| formula | case | functional | remark | reaction energy E_r for occupying the vacant O site from ½Cl₂ (charge state going from 0 to +1, electron chemical potential at the CBM, negative if downhill) [eV] | reaction energy E_r for occupying the vacant O site from ½Cl₂ (charge state going from +2 to +1, electron chemical potential at the CBM, negative if downhill) [eV] |
|---|---|---|---|---|---|
| Cl on O's site in amorphous InGaZnO4 of low density (5.24 g/cm³) | at an O site originally bonded to Ga at 1.82 Å, Ga at 1.89 Å, Zn at 2.03 Å | DD-PBE0 | a learned potential made the glass; not checked against measurements; one site in one model | -2.57 | -3.00 |